According to PBE, Fe2Nb4C (space group No. 227) has a length of lattice vector a of 11.76 Å.
According to r2SCAN+D3(BJ), ReZrS2Te2 (space group No. 187) (at p = 1 GPa) has a length of lattice vector a of 3.384 Å, a c-axis length of 13.47 Å, a density ρ of 7.415 g/cc, an avg. NN distance r_NN of 2.663 Å, a min. S–1NN distance of 2.409 Å and a maximum distance from S to its first-shell neighbors of 2.409 Å.
According to PBEsol, YAlO3 (yttrium orthoaluminate) (space group No. 155) has a length of lattice vector a of 5.335 Å, a c-axis length of 13.77 Å, a density ρ of 4.812 g/cc, an avg. NN distance r_NN of 2.007 Å, a min. Y–1NN distance of 2.133 Å and a maximum distance from Y to its first-shell neighbors of 2.380 Å. When YAlO3 (Pnma) is measured, the density is 5.37 g/cm³ (298 K, Ce-activated).
At the PBEsol level, Ta2Si (ditantalum silicide) (space group No. 140) (+1% (001) biaxial strain) shows a length of lattice vector a of 6.205 Å, a c-axis length of 5.004 Å, a density ρ of 13.44 g/cc, an avg. NN distance r_NN of 2.593 Å, a min. Si–1NN distance of 2.502 Å and a maximum distance from Si to its first-shell neighbors of 2.638 Å. Measurements on unstrained Ta2Si (CuAl2 type, I4/mcm) find a = 6.157, c = 5.04 Å. Measurements on unstrained Ta2Si (tetragonal, I4/mcm) find a density of 13.54 g/cm³ (theoretical density).
At the rev-vdW-DF2 level, hexagonal GeSb4Te7 (space group P-3m1) shows a length of lattice vector a of 4.307 Å, a c-axis length of 23.60 Å, a density ρ of 6.363 g/cc and an avg. NN distance r_NN of 3.032 Å. In the lab, GeSb4Te7 (P-3m1) shows a = 4.25, c = 23.852 Å (trigonal) and a density of 6.503 g/cm³ (trigonal, calculated from lattice parameters).
At the PBEsol level, WS3 (tungsten trisulfide) (space group No. 130) (at p = 3 GPa) shows a length of lattice vector a of 5.854 Å, a c-axis length of 9.686 Å, a density ρ of 5.603 g/cc, an avg. NN distance r_NN of 2.174 Å, a min. S–1NN distance of 2.135 Å and a maximum distance from S to its first-shell neighbors of 2.324 Å.
According to PBEsol, Pd (palladium) (space group No. 225) (at p = 7.5 GPa) has a length of lattice vector a of 3.830 Å, a density ρ of 12.58 g/cc, an avg. NN distance r_NN of 2.708 Å, a min. Pd–1NN distance of 2.708 Å, a maximum distance from Pd to its first-shell neighbors of 2.708 Å and a volumetric change of -3.299 %. In the lab, Pd (Fm-3m) at ambient pressure shows a = 3.89 Å (synthetic) and a density of 12.02 g/cm³ (wrought metal).
According to PBE, MgZnF4 (space group I41/amd) (at 2.5 GPa) has a length of lattice vector a of 5.001 Å, a c-axis length of 10.00 Å, a density ρ of 4.400 g/cc, an avg. NN distance r_NN of 2.158 Å, a min. F–1NN distance of 2.154 Å and a maximum distance from F to its first-shell neighbors of 2.539 Å.
According to PBEsol, Li2Cu2NCl (space group Immm) (+0.5% biaxial strain in the (010) plane) has a length of lattice vector a of 4.005 Å, a unit-cell parameter b of 8.332 Å, a c-axis length of 11.48 Å, a density ρ of 3.302 g/cc, an avg. NN distance r_NN of 1.935 Å and a min. Li–1NN distance of 1.993 Å.
According to PBE, Zr2Hf3C2N3 (space group No. 160) (-0.8% (0001) biaxial strain) has a length of lattice vector a of 3.234 Å, a c-axis length of 40.09 Å, a density ρ of 10.76 g/cc, an avg. NN distance r_NN of 2.274 Å, a min. N–1NN distance of 2.242 Å and a maximum distance from N to its first-shell neighbors of 2.364 Å.
According to PBE, NaH6TeO6F (space group No. 146) (-2.4% [0001] uniaxial strain) has a length of lattice vector a of 6.182 Å, a c-axis length of 13.18 Å, a density ρ of 3.103 g/cc, an avg. NN distance r_NN of 1.203 Å, a min. F–1NN distance of 1.502 Å and a maximum distance from F to its first-shell neighbors of 1.502 Å.
According to PBE, Ga6Mn2Ta3 (space group No. 59) has a length of lattice vector a of 5.222 Å, a unit-cell parameter b of 8.509 Å and a c-axis length of 7.616 Å.
According to r2SCAN, AlW4Nb2Ta (space group No. 123) (+1.2% (110) biaxial strain) has a length of lattice vector a of 4.571 Å, a c-axis length of 6.430 Å, a density ρ of 13.96 g/cc, an avg. NN distance r_NN of 2.783 Å, a min. Al–1NN distance of 2.816 Å and a maximum distance from Al to its first-shell neighbors of 2.816 Å.
According to PBE, Mg2ZnO3 (space group C2/m) (-2% biaxial strain in the (010) plane) has a length of lattice vector a of 5.140 Å, a unit-cell parameter b of 9.189 Å, a c-axis length of 5.131 Å, a density ρ of 4.712 g/cc, an avg. NN distance r_NN of 2.088 Å and a min. Zn–1NN distance of 2.124 Å.
According to PBE, V6SnSb (space group Pm-3) has a length of lattice vector a of 4.948 Å, a density ρ of 7.487 g/cc, an avg. NN distance r_NN of 2.511 Å, a min. V–1NN distance of 2.426 Å and a maximum distance from V to its first-shell neighbors of 3.030 Å.
At the PBEsol level, ordered SrHf0.5Ti0.5O3 (space group No. 87) (-1% (001) biaxial strain) shows a length of lattice vector a of 5.555 Å, a c-axis length of 8.118 Å, a density ρ of 6.597 g/cc, an avg. NN distance r_NN of 2.089 Å, a min. O–1NN distance of 1.945 Å and a maximum distance from O to its first-shell neighbors of 2.076 Å.
At the r2SCAN+D3(BJ) level, MnC2O6 (space group P21/c) (+1.2% biaxial strain in the (001) plane) shows a length of lattice vector a of 4.764 Å, a unit-cell parameter b of 6.794 Å, a c-axis length of 7.648 Å, a density ρ of 2.388 g/cc, an avg. NN distance r_NN of 1.351 Å and a min. O–1NN distance of 1.267 Å.
At the PBE level, body-centered cubic tantalum shows a length of lattice vector a of 3.316 Å, a density ρ of 16.48 g/cc and an avg. NN distance r_NN of 2.872 Å. In the lab, it shows a = 3.3 Å (bcc, bulk) and a density of 16.6 g/cm³ (bulk).
At the PBEsol level, Ni6PdFe (space group No. 123) (+4.5% (001) biaxial strain) shows a length of lattice vector a of 3.701 Å, a c-axis length of 6.647 Å, a density ρ of 9.382 g/cc, an avg. NN distance r_NN of 2.462 Å, a min. Ni–1NN distance of 2.435 Å and a maximum distance from Ni to its first-shell neighbors of 2.617 Å.
According to PBE, CuAu-ordered Ga2SbAs (space group P-4m2) has a length of lattice vector a of 4.240 Å, a c-axis length of 5.990 Å, a density ρ of 5.184 g/cc, an avg. NN distance r_NN of 2.569 Å, a min. Sb–1NN distance of 2.652 Å and a maximum distance from Sb to its first-shell neighbors of 2.652 Å.
According to PBE, PbCs2GeI6 (space group No. 123) (at p = 6 GPa) has a length of lattice vector a of 5.789 Å, a c-axis length of 11.50 Å, a density ρ of 5.631 g/cc, an avg. NN distance r_NN of 3.084 Å, a min. Ge–1NN distance of 2.770 Å and a maximum distance from Ge to its first-shell neighbors of 2.895 Å.
According to PBE, NbAlLu4O10 (space group No. 9) has a length of lattice vector a of 14.86 Å, a unit-cell parameter b of 6.854 Å, a c-axis length of 10.64 Å, a density ρ of 7.036 g/cc, an avg. NN distance r_NN of 1.939 Å and a β (conventional cell) of 121.4 °.
At the PBEsol level, Ta2NbTi2C5 (space group No. 160) shows a length of lattice vector a of 3.107 Å, a c-axis length of 37.96 Å, a density ρ of 9.583 g/cc, an avg. NN distance r_NN of 2.189 Å, a min. C–1NN distance of 2.164 Å and a maximum distance from C to its first-shell neighbors of 2.218 Å.
At the PBE level, AlRu3W3Si2 (space group No. 189) shows a length of lattice vector a of 6.150 Å, a c-axis length of 3.999 Å, a density ρ of 11.89 g/cc, an avg. NN distance r_NN of 2.466 Å, a min. W–1NN distance of 2.688 Å and a maximum distance from W to its first-shell neighbors of 3.385 Å.